DFT results

binary-encounter-Bethe (BEB) theory on Hartree-Fock orbitals with an ωB97M-V threshold gives gaseous cyclohexene (remark: not checked against measurements) a σ_ion (total, electron impact, 70 eV) of 14.6 Å², a σ_ion (total, electron impact, 100 eV) of 14.2 Å², a σ_ion (total, electron impact, 200 eV) of 11.2 Å², a σ_ion (total, electron impact, 500 eV) of 6.57 Å² and a σ_ion (total, electron impact, 1000 eV) of 3.97 Å².

binary-encounter-Bethe (BEB) theory on Hartree-Fock orbitals with an ωB97M-V threshold gives gaseous SiCl3(OPh) (name: trichloro(phenoxy)silane) (remark: not checked against measurements) a σ_ion (total, electron impact, 70 eV) of 23.9 Å², a σ_ion (total, electron impact, 100 eV) of 23.4 Å², a σ_ion (total, electron impact, 200 eV) of 18.6 Å², a σ_ion (total, electron impact, 500 eV) of 10.9 Å² and a σ_ion (total, electron impact, 1000 eV) of 6.62 Å².

binary-encounter-Bethe (BEB) theory on Hartree-Fock orbitals with an ωB97M-V threshold predicts that gaseous PhCN (name: benzonitrile) (remark: not checked against measurements) has a σ_ion (total, electron impact, 70 eV) of 14.4 Å², a σ_ion (total, electron impact, 100 eV) of 14.2 Å², a σ_ion (total, electron impact, 200 eV) of 11.4 Å², a σ_ion (total, electron impact, 500 eV) of 6.79 Å² and a σ_ion (total, electron impact, 1000 eV) of 4.14 Å².

binary-encounter-Bethe (BEB) theory on Hartree-Fock orbitals with an ωB97M-V threshold predicts that gaseous OsH2 (name: osmium dihydride) (remark: not checked against measurements; Hartree-Fock's electronic state may differ from DFT's) has a σ_ion (total, electron impact, 70 eV) of 7.58 Å², a σ_ion (total, electron impact, 100 eV) of 7.22 Å², a σ_ion (total, electron impact, 200 eV) of 5.64 Å², a σ_ion (total, electron impact, 500 eV) of 3.29 Å² and a σ_ion (total, electron impact, 1000 eV) of 1.99 Å².